DFT results

According to r2SCAN meta-GGA, a substitutional zinc atom (ZnC) in diamond (C) (charge q = 0, 2S = 2) (remark: rough, as its spin state depends on the k-points) has a Zn displacement from the ideal lattice site of 0.05 Å.